{"formula": "SiH(CH3)3* → Si(CH3)3* + H* on Cp-precovered Mo(110) (2.3 Cp/nm²)", "case": "lateral cell area: 1.75 nm²", "xc": "optB88-vdW//rev-vdW-DF2", "remark": "the same calculation in rev-vdW-DF2 missed its lab check on clean surfaces' barriers; the clean surface's value is doubtful; the clean surface's cell may differ in width", "energy of the transition state less that on the clean surface, both relative to the gas [eV]": -0.43}
{"formula": "CH3OH* dissociation to CH3O* and H* on the Ir(111) surface with 1.9 preadsorbed EtCp ligands per nm²", "case": "lateral cell area: 1.61 nm²", "xc": "rev-vdW-DF2", "remark": "this method missed its lab check on clean surfaces' barriers; it binds differently on the clean surface; the clean surface's cell may differ in width", "energy of the transition state less that on the clean surface, both relative to the gas [eV]": 0.06}
{"formula": "decomposition of CH3CH2I* into C2H5* and I* over Rh(111) with MeCp preadsorbed at 1.9 × 10¹⁴ cm⁻²", "case": "lateral cell area: 1.57 nm²", "xc": "RPBE//rev-vdW-DF2", "remark": "the clean surface's cell may differ in width", "energy of the transition state less that on the clean surface, both relative to the gas [eV]": 0.43}
{"formula": "H2O* → OH* + H* on Ru(10-15) with 1.2 chd per nm²", "case": "1.69 nm² cell, chd: 1,3-cyclohexadiene", "xc": "r2SCAN+rVV10//rev-vdW-DF2", "remark": "the same calculation in rev-vdW-DF2 missed its lab check on clean surfaces' barriers; the clean surface's cell may differ in width", "energy of the transition state less that on the clean surface, both relative to the gas [eV]": 0.32}
{"formula": "reaction Ni(dmap)2* → Ni(CH3N(CH3)CH2C(CH3)O)(dmap)* + H* on Ni/Si-terminated NiSi(111) precovered with 5.2 Cl per nm²", "case": "1.54 nm² cell, dmap: 1-dimethylamino-2-propoxide", "xc": "optB88-vdW//rev-vdW-DF2", "remark": "the same calculation in rev-vdW-DF2 missed its lab check on clean surfaces' barriers; the layer rearranges into a higher form than its reference, and a lower one may exist; the search may have missed a lower arrangement of the layer; it binds differently on the clean surface", "energy of the transition state less that on the clean surface, both relative to the gas [eV]": 1.50}
{"formula": "reaction AlH3(N(CH3)3)* → AlH2(N(CH3)3)* + H* on Al-terminated RuAl(100) precovered with 1.9 dmbd per nm²", "case": "1.61 nm² cell, dmbd: 2,3-dimethylbutadiene", "xc": "RPBE//rev-vdW-DF2", "remark": "the clean surface's cell may differ in width", "energy of the transition state less that on the clean surface, both relative to the gas [eV]": 0.61}
{"formula": "surface reaction W(CH3)6* → W(CH3)5* + CH3* over Si-terminated tetragonal WSi2(112) pre-covered by 7.2 H atoms per square nanometre", "case": "lateral cell area: 1.24 nm²", "xc": "RPBE//rev-vdW-DF2", "energy of the transition state less that on the clean surface, both relative to the gas [eV]": 0.76}